| formula | space group | system | method | remark | result |
|---|---|---|---|---|---|
| Cl-terminated Si(100)-(2×1) (one Cl per dimer atom) | - | surface Si atom (bonded to 3 Si, and to C of the adsorbate; 1.9 Å below the adsorbate-free surface's top heavy atom) beside reacted C2H2 (turned into C2H2Cl (with Cl from the slab, on Si)), coverage 0.85 × 10¹⁴ cm⁻² | r2SCAN on r2SCAN+rVV10 geometries | other products may be lower | Bader effective charge of silicon in the ground state 0.94 e; QTAIM charge of Si in the presence of the core hole, including the hole's charge -0.53 e |
| Si2N2O | Cmc21 | C on N's site next to a vacancy of N, charge +2 | r2SCAN | - | QTAIM charge of a single Si atom 1.4 Å away from the defect centre 2.82 e; Bader charge of one Si atom 2.4 Å from the defect center (lower value of the 2 types at that distance) 2.98 e; partial charge q from Bader analysis of one Si atom 2.4 Å away from the defect center, the higher in signed value of 2 types there 3.08 e; QTAIM charge of a single O atom 2.5 Å away from the defect centre -1.63 e; mean Bader charge per atom for 2 N atoms lying 2.6 Å from the defect center -2.30 e; QTAIM charge of a single Si atom 2.8 Å away from the defect centre 3.07 e |
| tantalum nitride (TaN) | P-6m2, No. 187 | (10-10) cleavage through a layer of substitutional Si on N sites, WC-type structure, 2.95 Si per nm² or 1 per 4 primitive cells of the plane, neutral cell, cut between atomic planes 1.70 Å apart, with N outermost on one side and Ta on the other, with Si in the crystal before cleaving | r2SCAN | r2SCAN probably overstates the clean faces' magnetism | partial charge on silicon from Bader analysis -0.60 e; nearest Si–Ta separation 2.344 Å; elongation along the sheet normal 0.20 Å |
| 4H-silicon carbide | - | magnesium–fluorine complex (Mg_Si–F_i), polytype 4H, defect charge -1, Si position with 4-fold C coordination at 1.88-1.89 Å | r2SCAN | - | mean Bader charge per atom for 4 Si atoms lying 3.2 Å from the defect center 2.73 e; QTAIM charge of a single Si atom 3.3 Å away from the defect centre 2.72 e; mean Bader charge per atom for 2 C atoms lying 3.4 Å from the defect center -2.71 e |
| clean Cu2O(111) surface | - | Si atom (in C8H21N2Si; bonded to H and 2 N, and to O and Cu of the surface) of reacted SiH2(NEt2)2 (split into C8H21N2Si (on Cu and O) and H (on Cu)), coverage 0.81 × 10¹⁴ cm⁻² | r2SCAN on r2SCAN+rVV10 geometries | another termination may be more stable; the surface is metastable, as it has a lower form; includes a rearrangement of the slab; other products may be lower | Bader effective charge of silicon in the ground state 2.97 e; QTAIM charge of Si in the presence of the core hole, including the hole's charge 2.64 e; ΔN_Bader of the adsorbate (core-hole state minus ground state, overestimates charge transfer) 0.43 |
| adsorbate-free β-Si3N4(0001) | - | surface Si atom (bonded to 3 N, and to C of the adsorbate; 0.3 Å below the adsorbate-free surface's top heavy atom) beside reacted Pt(MeCp)Me3 (split into C9H15Pt (on N and Si) and H (on N)), coverage 0.67 × 10¹⁴ cm⁻² | r2SCAN on r2SCAN+rVV10 geometries | the surface is metastable, as it has a lower form; other products may be lower | Bader effective charge of silicon in the ground state 3.01 e; QTAIM charge of Si in the presence of the core hole, including the hole's charge 2.72 e |
| clean NiSi(010) slab (Miller indices referred to the Pnma cell with b shortest) | - | surface Si atom (bonded to 4 Ni and Si, and to Br of the adsorbate; 0.1 Å above the adsorbate-free surface's top heavy atom; one of 2 alike) beside reacted TiBr4 (split into Br3Ti (on Ni and Si) and Br (on Si)), coverage 0.89 × 10¹⁴ cm⁻² | r2SCAN on r2SCAN+rVV10 geometries | the thin slab distorts; the surface is metastable, as it has a lower form; other products may be lower | Bader effective charge of silicon in the ground state 0.78 e; QTAIM charge of Si in the presence of the core hole, including the hole's charge -0.07 e; range (max − min) of Si 2p3/2 shifts over like atoms in the initial-state approximation 0.09 eV |
| clean MgO(100) surface | - | Si atom (bonded to 2 H and 2 N, and to O of the surface) of intact adsorbed SiH2(NHtBu)2, coverage 0.71 × 10¹⁴ cm⁻² | r2SCAN on r2SCAN+rVV10 geometries | - | Bader effective charge of silicon in the ground state 2.97 e; QTAIM charge of Si in the presence of the core hole, including the hole's charge 2.59 e; ΔN_Bader of the adsorbate (core-hole state minus ground state, overestimates charge transfer) 0.27 |
| clean (001) face of TiSi2 in the C54 structure | - | Si atom (in Br2Si; bonded to 2 Br, and to 2 Si and 2 Ti of the surface) of reacted SiBr4 (split into Br2Si (on Si and Ti) and 2 × Br (on Ti)), coverage 0.64 × 10¹⁴ cm⁻² | r2SCAN on r2SCAN+rVV10 geometries | the thin slab distorts; the surface is metastable, as it has a lower form; other products may be lower | Bader effective charge of silicon in the ground state 0.34 e; QTAIM charge of Si in the presence of the core hole, including the hole's charge -0.80 e; ΔN_Bader of the adsorbate (core-hole state minus ground state, overestimates charge transfer) 1.67 |
| SiO2 (amorphous, dried, strained and exposed Si, free OH: 1.4/nm²) | - | surface Si atom (bonded to 4 O, and to Cl of the adsorbate; 1.4 Å below the adsorbate-free surface's top heavy atom) beside intact adsorbed HfCp2Cl2, coverage 0.69 × 10¹⁴ cm⁻² | r2SCAN on r2SCAN+rVV10 geometries | one small patch, and a learned potential made the glass; the surface is metastable, as it has a lower form | Bader effective charge of silicon in the ground state 3.18 e; QTAIM charge of Si in the presence of the core hole, including the hole's charge 3.13 e |
| AlN(0001) with its top Al layer fully capped by OH and H2O in a 3:1 ratio | - | Si atom (in ClH2Si; bonded to 2 H and Cl, and to O of the surface) of reacted SiH2Cl2 (split into ClH2Si (on O) and Cl (with no bond to the surface)), coverage 1.00 × 10¹⁴ cm⁻² | r2SCAN on r2SCAN+rVV10 geometries | the slab has an unscreened polarization field; the surface is metastable, as it has a lower form; other products may be lower | Bader effective charge of silicon in the ground state 2.85 e; QTAIM charge of Si in the presence of the core hole, including the hole's charge 2.30 e; ΔN_Bader of the adsorbate (core-hole state minus ground state, overestimates charge transfer) 0.27 |
| bare Si0.5Ge0.5(100) slab with surface dimers buckled in a p(2 × 2) pattern | - | surface Si atom (bonded to Si and 2 Ge, and to F of the adsorbate; 0.4 Å below the adsorbate-free surface's top heavy atom; one of 2 alike) beside reacted XeF2 (split into Xe (with no bond to the surface) and 2 × F (on Si)), coverage 0.82 × 10¹⁴ cm⁻² | r2SCAN on r2SCAN+rVV10 geometries | one random arrangement of the alloy; other products may be lower | Bader effective charge of silicon in the ground state 0.94 e; QTAIM charge of Si in the presence of the core hole, including the hole's charge 0.20 e; range (max − min) of Si 2p3/2 shifts over like atoms in the initial-state approximation 0.33 eV |